Calculated properties

a free-standing (100) film of 8 cation layers cut from tetragonal (P42/nmc) HfO2, indexed on a 3.6 × 3.6 × 5.2 Å cell, in-plane lattice relaxed, with areas as cut, bare; one-shot HSE06 on r2SCAN+rVV10 orbitals and geometries (remark: not checked against measurements; the film left that phase as it relaxed, and what it became depends on the search); slab energy in excess of the bulk crystal divided by the total area of both surfaces 0.690 J/m^2; relative energy ΔE referenced to monoclinic P21/c bulk 353.3 meV per cation
7-cation-layer free-standing (0001) slab of hexagonal wurtzite AlN (P63mc), no adsorbates; r2SCAN+rVV10 (remark: not checked against measurements; unsure, as the film's gap is nearly or fully closed in r2SCAN+rVV10; includes the effect of the field from its faces' net charge; it may have no barrier to the lower form; only metastable); slab energy in excess of the bulk crystal divided by the total area of both surfaces 4.052 J/m^2; E_rel (ref. bulk WZ, P63mc) 602.1 meV per cation; ΔE above the lowest-energy configuration found for the same film 48 meV per cation
freestanding (001)-oriented ZrO₂ thin film 6 cation layers thick, cut from the ferroelectric orthorhombic Pca2_1 phase, polar axis c, with 1 × (3 O replaced by 2 N) on each face per 27 Å² cell, faces named by its polarization as cut; HSE06 on r2SCAN+rVV10 geometries (remark: not checked against measurements; the film left that phase as it relaxed, and what it became depends on the search); surface excess energy per unit area, averaged over the top and bottom surfaces and referenced to the crystal and free NH₃ and H₂O at 0 K 4.390 J/m^2; total energy referenced to the monoclinic (P21/c) bulk crystal and isolated NH₃ and H₂O at T = 0 K 1281.6 meV per cation; vacuum level (VL) offset of the +P face with respect to the −P face 0.60 eV
freestanding (001)-oriented Hf₀.₅Zr₀.₅O₂ thin film 6 cation layers thick, cut from the ferroelectric orthorhombic Pca2_1 phase, [001] polar axis, alternating Hf/Zr cation planes, OH⁻ adsorption on the positive face and H⁺ adsorption on the negative face, 3 of each per 53 Å² (1×2) cell; LDA on r2SCAN+rVV10 geometries (remark: not checked against measurements; includes the effect of the field from its faces' net charge); surface excess energy per unit area relative to the parent crystal and gaseous H₂O at 0 K, averaged over both sides 0.812 J/m^2; relative energy (references: bulk monoclinic P21/c and free H₂O, 0 K) 267.2 meV per cation